DD-r2SCAN predicts that Sr on Hf's site next to interstitial H in monoclinic HfO2 (P21/c) (net spin 1 μB at charge +2 and 0 μB at charge +1, in a metastable form at charge +1) (remark: the host also self-traps holes; from an extrapolated curve; such barriers missed their lab check, and real ones can be far lower) has a classical hole trapping barrier from configuration-coordinate potential energy curves, defect charge +1 before capture of 0.04 eV and a hole capture barrier from Marcus theory (initial charge state +1) of 0.04 eV.
HSE06 on r2SCAN+rVV10 geometries predicts that P42/nmc-phase Hf0.5Zr0.5O2 with 6.25% Y and 6.25% Ga cation substitution, compensated by vacancies on 3.12% of the O sites (unstressed, disorder represented by a single Hf14Zr14Y2Ga2O62 quasirandom cell) (remark: not checked against measurements) has a ΔE_HOMO relative to the polar Pca2_1 phase, aligned at the anions of -0.07 eV and a CBO with respect to the polar Pca21 phase, aligned at the anions of 0.48 eV.
r2SCAN+rVV10//rev-vdW-DF2 predicts that the reaction Ir(CH2CHCHCH2)(Cp)* → Ir(CH2CHCCH2)(Cp)* + H* on Ir(211) (remark: the same calculation in rev-vdW-DF2 missed its lab check; the barrier may be far too high, as the path may not begin at the reactant's lowest pose) has a transition-state energy relative to the adsorbed reactant of 0.69 eV and a TS energy vs. gas-phase reactant of -4.41 eV.
r2SCAN + spin-orbit coupling + Boltzmann transport with a constant mean free path predicts that Zn5Sr (P6/mmm, No. 191) (r²SCAN geometry) (remark: not checked against measurements) has a transverse orbital magnetoresistance ratio averaged over three axes for field times mean free path of 100 T nm of 2.6 %, a transverse orbital magnetoresistance ratio averaged over three axes for field times mean free path of 1000 T nm of 59 %, a longitudinal Lorentz-force magnetoresistance Δρ/ρ_0 (three-axis mean, B × mean free path = 100 T nm) of 0.99 % and a longitudinal Lorentz-force magnetoresistance Δρ/ρ_0 (three-axis mean, B × mean free path = 1000 T nm) of 17 %.
rev-vdW-DF2 predicts that N2 on S's site in free-standing monolayer 2H-MoS2 has a q at E_F = E_VBM + E_g/2 of 0.00 e.
PBE0-D3(BJ)/SMD//B3LYP-D4 with 12 explicit outer waters predicts that SbCl(OH)2(aq) + H2O = SbCl(OH)3⁻ + H⁺ (remark: the same calculation in ωB97M-V/SMD missed its lab check; the method's mean absolute error on like measurements is 2.2 log units) has an ionisation constant pKa at 25 °C of 2.1.
r2SCAN+rVV10//rev-vdW-DF2 gives a (211)-oriented Pt2Si surface (I4/mmm, No. 139) (outer planes as cut: Si/Pt/Pt/Si at depths of 0.0/0.4/1.3/1.7 Å, axes: 4.0 × 4.0 × 6.0 Å) (remark: not checked against measurements) an E_vac − E_F of 4.70 eV. In experiments on Pt2Si (I4/mmm), the work function is 5.6 eV.
HSE06 hybrid DFT predicts that N_O in amorphous Ga-Zn oxide (Ga:Zn = 1:5) (remark: a learned potential made the glass; not checked against measurements, and a related check on crystals missed) has a standard deviation over sites of the reaction energy for filling the O vacancy from ½N2 (charge 0 when empty, -1 when filled, Fermi level at the CBM) of 0.47 eV and a standard deviation over sites of the reaction energy for filling the O vacancy from ½N2 (charge +2 when empty, -1 when filled, Fermi level at the CBM) of 0.85 eV.